Simulation summary

At the r2SCAN+rVV10 level, PdBi (P63/mmc) shows an enthalpy of formation of -0.31 eV atom⁻¹.
According to r2SCAN, ScAlO3 (Pna21) has a r2SCAN electronic dielectric constant of 3.65.
At the r2SCAN+rVV10 with independent particles and HSE06's gap, at long wavelengths level, Ge7As7P24 (P-1, no. 2) (gap: HSE06, wavelength: 589, thickness: 500) shows a zero-frequency IPA refractive index n(0) of 3.46 and a long-wavelength birefringence in the independent-particle approximation of 0.397.
At the r2SCAN's bands fitted to HSE06's (with spin-orbit coupling) level, WTaCuSe4 (Pmn21, no. 31) (temperature: 600, bands: hse06, carriers: holes, doping: 19) shows an energy gap E_g of the band structure used, at the HSE06+SOC level of 0.84 eV.
According to r2SCAN, Ag2Se (I4132, no. 214) has a net spin moment of 0.00 Bohr magnetons per atom.
At the HSE06 level, OsO2 (P42/mnm) shows a net spin moment of 0.00 Bohr magnetons per atom.
At the r2SCAN level, Al5Zn (P63/mmc, no. 194) shows a chroma in the L*a*b* color space of 1, a lightness index L* of 97, a b* of 1, a smallest eigenvalue of the plasma frequency tensor of 8.84 eV, an intermediate-to-maximum principal plasma frequency ratio of 1 and a solar-weighted absorptance of a planar surface of 9 %.
At the r2SCAN level, Al20Si4P15 (Pmma, no. 51) shows a calculated density of 2.29 g/cc, an E_compound − E_competing phases of 77 meV atom⁻¹, a cohesive energy E_c of 4.12 eV atom⁻¹ and a density of states at the Fermi level of 0.13 per eV per atom.
According to r2SCAN+rVV10, ordered W0.75Mo0.25Se2 (P-6m2, no. 187) has a lowest Γ-point optical vibrational wavenumber of 15 1/cm, a highest zone-centre vibrational frequency including the LO shift of 355 1/cm and a max. principal static dielectric constant ε_s of 15.0.
According to r2SCANh, wurtsalt ZrZnN2 has an ion-clamped dielectric constant of 7.38, a lowest Γ-point optical vibrational wavenumber of 103 1/cm and a highest zone-centre vibrational frequency including the LO shift of 749 1/cm.
According to r2SCAN, pyrochlore Hf2La2O7 (Fd-3m, no. 227) (temperature: 300) has a largest principal value of the r2SCAN BTE lattice thermal conductivity tensor at 300 K of 2.95 W/m-K, an average lattice thermal conductivity κ_L at 300 K without isotope scattering (Boltzmann transport equation, r2SCAN) of 2.95 W/m-K, a four-phonon scattering fraction for heat-carrying modes at 300 K from the Boltzmann transport equation with r2SCAN of 13.6 %, a Λ at κ_cum/κ_L = 0.5 (r2SCAN phonon BTE, 300 K) of 23.1 nm, a r2SCAN-BTE κ_l ∥ a at 300 K of 2.95 W/m-K and a κ_lat,b (300 K, BTE, r2SCAN) of 2.95 W/m-K.
According to r2SCAN, a Nb3RbO8(100) slab (P21/m, no. 11) has a surface formation energy of 0.12 J m-2.
According to r2SCAN+rVV10, TaAs2S2 (R-3m) has a calculated density of 6.06 g/cc, an E_compound − E_competing phases of 36 meV atom⁻¹, a cohesive energy E_c of 4.79 eV atom⁻¹ and a density of states at the Fermi level of 0.39 per eV per atom.
According to r2SCAN, YSi8O (R-3m, no. 166) has a bulk modulus of 101 GPa.
At the r2SCAN level, rhombohedral CuLaO3 shows a bulk modulus of 176 GPa.
At the HSE06 level, SnGaInCdP4 (I-4, no. 82) shows a calculated minimum direct band gap of 1.52 eV, a calculated band-gap energy (incl. SOC) of 1.49 eV, a calculated density of 4.64 g/cc and an E_compound − E_competing phases of 12 meV atom⁻¹.
At the r2SCAN+rVV10 level, InCd3 (Cmcm, no. 63) shows a ħω_p,a of 5.77 eV, a plasma frequency ω_p along b of 8.10 eV, a ħω_p,c of 8.25 eV and a largest principal value of the plasma frequency tensor of 8.25 eV.
At the r2SCAN level, the (10-1) surface of Na3BSe3 (C2/c) shows a surface formation energy of 0.24 J m-2.
At the r2SCAN level, RuNaO3 (Pnma, no. 62) shows a lowest Γ-point optical vibrational wavenumber of 94 1/cm.
According to r2SCAN+rVV10, Mg3Cd5Se16 (P1) (temperature: 300) has a largest principal value of the r2SCAN BTE lattice thermal conductivity tensor at 300 K of 1.54 W/m-K, an average lattice thermal conductivity κ_L at 300 K without isotope scattering (Boltzmann transport equation, r2SCAN) of 1.46 W/m-K, a four-phonon scattering fraction for heat-carrying modes at 300 K from the Boltzmann transport equation with r2SCAN of 7.1 %, a Λ at κ_cum/κ_L = 0.5 (r2SCAN phonon BTE, 300 K) of 43.3 nm, a r2SCAN-BTE κ_l ∥ a at 300 K of 1.37 W/m-K and a κ_lat,b (300 K, BTE, r2SCAN) of 1.45 W/m-K.
At the r2SCAN level, the (01-11) surface plane of quartz (SiO2) (P3221, no. 154) shows an ionization potential (IP) of 8.31 eV. As measured, SiO2 (amorphous) has an ionisation energy of 9.4 eV.
At the HSE06 level, Ga2CaO4 (Fd-3m, no. 227) shows a calculated VBM–CBM gap of 4.55 eV.
According to r2SCAN+rVV10, ordered Mg0.75Hg0.25Te (P-4m2, no. 115) has a bulk modulus of 40 GPa.
According to phonons at Γ and the response to a field (r2SCAN+rVV10), ThBa2Te4 (Pbam, no. 55) (temperature: 900, bands: hse06, carriers: electrons, doping: 19) has a static dielectric constant used in AMSET of 12.9 and an effective polar optical phonon energy ħω_po of 17 meV.